First-principles data

vdW-DF2 predicts that acetone adsorbed on bare RuAl(110) (coverage 1.00 per nm², intact) (remark: the same calculation in r2SCAN+rVV10 missed its lab check) has an E_ads (negative for stable adsorption) of -0.70 eV. DLPNO-CCSD(T)/CBS//B3LYP-D4 plus ωB97M-V/SMD solvation predicts that aqueous Si–Cl bond cleavage in SiCl(OH)2-Cl by H2O with the assistance of HF (3 further explicit waters, etchant at 1 mol/L, associative path) (remark: this method missed its lab check) has a G_rel of the reactant complex (RC) at 25 °C, with the infinitely separated reactants set to zero of 17.0 kJ mol⁻¹, a Gibbs energy of activation Δ‡G for TS1 measured from the isolated reactants (formation of the Si-O bond, 25 °C) of 50.0 kJ mol⁻¹, a ΔG_IM relative to the sum of the isolated reactants (adduct intermediate, T = 25 °C) of 33.5 kJ mol⁻¹, a ΔG(TS2, Si–Cl cleavage + 3 H transfers) vs. separated reactants at 25 °C of 45.4 kJ mol⁻¹ and a Gibbs free energy change from the separated reactants to the product complex at 25 °C of -8.1 kJ mol⁻¹. ωB97X-D3(BJ) gives gaseous As(OMe)2⁻ (singlet, anion of: dimethoxoarsenic) a center-to-ligand As-O separation of 1.862 Å and a θ_O-As-O of 96 degrees. HSE06 hybrid DFT gives interstitial O in amorphous InGaZnO4 (cooled at 3 K/ps) (at a site where it rests at charge 0 as a peroxide ion, with O bonded to Ga at 1.89 Å, Zn at 2.01 Å, Ga at 2.27 Å, and O bonded to Ga at 1.96 Å, Zn at 2.26 Å) (remark: a learned potential made the glass; not checked against measurements, and a related check on crystals missed; one site in one model) a trap level E_t − E_v (2-/0) of 1.61 eV.